Simulation summary

[rev-vdW-DF2] adsorbate reaction HI* + Cl* ⟶ HCl* + I* on the (0001) surface of ruthenium (remark: not checked against measurements): reaction energy (each species adsorbed separately) = -0.41 eV
[rev-vdW-DF2] adsorbed Ir(CH2CHCH2) on Al/Ir-terminated IrAl(110) (remark: this method missed its lab check): formation energy (against Ir(s), CH4(g) and H2(g)) = 3.07 eV
[DFT-r2SCAN] cubic Al (space group Fm-3m), fully relaxed (111)[-1-12] shear deformation (remark: past the first instability in r2SCAN): volume change (at 17.5% shear strain) = 2.6 %, volume change (at 21% shear strain) = 3.6 %, volume change (at 22.6% shear strain) = 4.1 %, volume change (at 24.5% shear strain) = 4.8 %, volume change (at 28% shear strain) = 6.0 %
[binary-encounter-Bethe (BEB) theory on Hartree-Fock orbitals with an ωB97M-V threshold] gaseous VO(OH)3, name: trihydroxooxovanadium (remark: not checked against measurements; Hartree-Fock's electronic state may differ from DFT's): peak total electron-impact ionization cross section = 9.18 Å², electron energy at the peak of the ionization cross section = 102 eV
[PBEsol on rescaled r2SCAN geometries] cubic CoSi2 (space group Fm-3m), free-standing 3.1 nm thick (100) film, 23-layer slab, Si-terminated on both sides (remark: this method missed its lab check on elements' work functions): work function = 4.79 eV
[HSE06 + Boltzmann transport with a constant mean free path] MgCu2-type Al2Lu, r2SCAN-relaxed structure (remark: not checked against measurements): transverse orbital magnetoresistance Δρ/ρ (averaged over three axes, with field times mean free path at 100 T nm) = 1.4 %, transverse orbital magnetoresistance Δρ/ρ (averaged over three axes, with field times mean free path at 1000 T nm) = 42 %, longitudinal orbital magnetoresistance Δρ/ρ (averaged over three axes, with field times mean free path at 100 T nm) = 1.0 %, longitudinal orbital magnetoresistance Δρ/ρ (averaged over three axes, with field times mean free path at 1000 T nm) = 26 %
[transition-state theory on rev-vdW-DF2//r2SCAN+rVV10] bare Mo(110) surface, reaction Hthd → thd* + H* (by O-H scission; Hthd = 2,2,6,6-tetramethyl-3,5-heptanedione (enol)), 1.54 nm² supercell, gas pressure 10 Pa (remark: this method missed its lab check on sticking probabilities): log10 of the net rate per site in s⁻¹, ignoring competing reactions (150 °C) = 4.3, log10 of the net rate per site in s⁻¹, ignoring competing reactions (250 °C) = 4.2, log10 of the net rate per site in s⁻¹, ignoring competing reactions (350 °C) = 4.2, log10 of the net rate per site in s⁻¹, ignoring competing reactions (450 °C) = 4.2
[ωB97M-V//ωB97X-D3(BJ)] gaseous Ru(CO)2(NH3), name: amminedicarbonylruthenium: root-mean-square radius of the extra electron's orbital in the relaxed anion = 2.3 Å
[r2SCAN+rVV10] unsupported 3-cation-layer (100) slab cleaved from ferroelectric o-HfO2 (Pca21), polar axis ∥ c, adsorbate-free (remark: not checked against measurements; it may have no barrier to the lower form; only metastable): surface stress along the cell's 5.01 Å edge (positive if tensile) = -2.85 N/m, surface stress perpendicular to the cell's 5.01 Å edge (positive if tensile) = 0.79 N/m, magnitude of the shear surface stress along the cell's 5.01 Å edge = 0.01 N/m
[ωB97M-V//ωB97X-D3(BJ)] gas-phase reaction SiH2I2 + HCl → SiHClI2 + H2 (remark: this method missed its lab check on activation energies): activation enthalpy at 298 K (from separated reactants, singlet path) = 157.6 kJ/mol
[RPBE//r2SCAN+rVV10] tungsten (110) surface, bare before adsorption, with 3.5 × 10¹⁴ O atoms/cm² adsorbed, removal of one surface atom as W(g), lateral cell area of 0.85 nm² (remark: not checked against measurements; an upper bound): removal energy (at the easiest site found, with any ligands taken from the surface) = 9.08 eV
[DFT-PBEsol] wurtzite AlN with Y on 16.7% of the cation sites, stress-free, one quasi-random Al40Y8N48 cell, lowest unconstrained path found for polarization reversal in 48 formula units (remark: not checked against measurements): switching barrier = 60.8 meV per formula unit
[HSE06 on r2SCAN geometries] am-InGaZnO4, O atom (bonded to 1 In, 1 Ga and 1 Zn; 2.55 Å from the defect) at interstitial H (charge -1; as H on metal; nearest metals Zn at 1.6 Å, Ga at 1.9 Å, Zn at 2.7 Å, Zn at 3.0 Å and Zn at 3.6 Å) (remark: such values missed their lab check; a learned potential made the glass; usually not the lowest form at this charge): quadrupole coupling C_Q of ¹⁷O = 4.73 MHz
[transition-state theory on r2SCAN+rVV10] otherwise clean Si0.5Ge0.5(001)-(2×1) strained to the Si lattice constant (−2.0%), reaction BH* → B* + H* (decomposition of an adsorbed fragment; the group's H moves to a surface Si atom that is two bonds from its site) bridging the two atoms of one dimer (Si and Si), 2.36 nm² slab cell (remark: this method missed its lab check on barriers; one random arrangement of the alloy): log10 of the rate constant of crossing the barrier in s⁻¹ (400 °C) = 1.2, log10 of the rate constant of crossing the barrier in s⁻¹ (600 °C) = 3.9, log10 of the rate constant of crossing the barrier in s⁻¹ (800 °C) = 5.6, log10 of the rate constant of crossing the barrier in s⁻¹ (1000 °C) = 6.8
[r2SCAN ΔSCF on r2SCAN+rVV10 geometries] Si(100)-(2×1), with one H on each dimer atom, surface Si atom (bonded to H and 2 Si, and to Ga of the adsorbate; 0.1 Å above the adsorbate-free surface's top heavy atom) beside reacted GaCl3 (inserted into a surface Si-Si bond), coverage 0.85 per nm² (remark: its lab check passed, but had no case like this; other products may be lower): core-level Si 2p3/2 binding energy (from the vacuum level of the adsorbate-free surface, calibrated to one measured line) = 104.02 eV, core-level Si 2p3/2 binding-energy shift (relative to the substrate's own line) = 0.17 eV, initial-state part of the Si 2p3/2 shift (relative to the substrate's own line) = -0.12 eV, final-state (screening) part of the Si 2p3/2 shift (relative to the substrate's own line) = 0.29 eV
[HSE06 on r2SCAN geometries] a-In-Ga-O (cation ratio In:Ga = 3:1), In atom (bonded to 6 O; 3.91 Å from the defect) at an O vacancy holding two H (charge +2; as one H on metal and a hydroxyl; the missing O was bonded to 1 In and 2 Ga; nearest metals Ga at 1.7 Å, Ga at 2.2 Å, In at 2.4 Å, In at 3.2 Å and Ga at 3.4 Å) (remark: such values missed their lab check, which had only other elements; a learned potential made the glass; includes a lasting rearrangement of the glass): quadrupole coupling C_Q of ¹¹⁵In = -185 MHz